Calculated properties

Formula & Symmetry & Case & Functional & Remark & Result \\
\hline
Ir$_3$Ga$_7$ & Im-3m & 193Ir Mössbauer resonance & DFT-r2SCAN & - & Mössbauer quadrupole splitting of iridium -2.92 mm/s; zz component of the Ir electric-field-gradient tensor in its principal axis system -19.0 ×10²¹ V/m²; iridium electric field gradient (EFG) asymmetry parameter 0.00 \\
C15 HfCr$_2$ & - & - & DFT-r2SCAN & - & first (lowest) plasmon energy 9.01 eV \\
IrSbP & P2$_1$/c & sulfur at the phosphorus position (SP) & DD-RSH-CAM & further charges may be stable & (+1/−1) transition level above the valence band 0.77 eV; (+1/−1) transition level below the conduction band 0.44 eV \\
BaZrO$_3$ & I4/mcm & potassium at the barium position (KBa), Δμ at the growth limit of lowest defect ΔH$_f$ & r²SCAN with HSE06 band edges & - & midgap formation energy -0.60 eV \\
beta-Ga$_2$O$_3$ & C2/m & hafnium-vacancy pair (HfGa–VO) & DFT-r2SCAN & Hf_Ga–v_O(+3) is lower with its parts further apart; Hf_Ga–v_O(+2) is lower with its parts further apart & metastable (+3/+2) triple donor level above the valence band 2.10 eV \\
HfCoAs$_2$ & P4/nmm & - & r²SCAN + spin-orbit coupling & - & magnetic anisotropy energy density 0.10 MJ/m³; magneto-crystalline anisotropy energy E$_{MCA}$ 0.042 meV per magnetic atom \\
BaSbO$_2$Cl & Cmcm & iron at the antimony position (FeSb) & r²SCAN with HSE06 band edges & - & (+1/0) donor level above the valence band 0.44 eV \\
MgCd4S5 & I-4 & - & r²SCAN+rVV10 & - & single-axis rms displacement u$_{rms}$ (Mg, 0 K) 0.060 Å; single-axis rms displacement u$_{rms}$ (Cd, 0 K) 0.047 Å; single-axis rms displacement u$_{rms}$ (S, 0 K) 0.054 Å \\
CaLaGa$_3$S$_7$ & P2$_1$ & - & DFT-r2SCAN & - & polaron mass for holes 1.8 m_0 \\
ScMgAu$_2$Al$_2$ & P-3m1 & 197Au Mössbauer resonance & DFT-r2SCAN & - & Mössbauer quadrupole splitting of gold 3.22 mm/s; zz component of the Au electric-field-gradient tensor in its principal axis system 30.3 ×10²¹ V/m²; gold electric field gradient (EFG) asymmetry parameter 0.00 \\
SrAuZn$_{11}$ & C2/m & 197Au Mössbauer resonance & DFT-r2SCAN & - & Mössbauer quadrupole splitting of gold -0.26 mm/s; zz component of the Au electric-field-gradient tensor in its principal axis system -2.44 ×10²¹ V/m²; gold electric field gradient (EFG) asymmetry parameter 0.18 \\
Sr$_3$CuIrO$_6$ & C2/c & - & DFT-r2SCAN & - & absolute value of the spin moment μ$_S$ at the Ir site (SOC included) 0.26 μB; total spin magnetic moment with spin-orbit coupling 0.47 μB per formula unit \\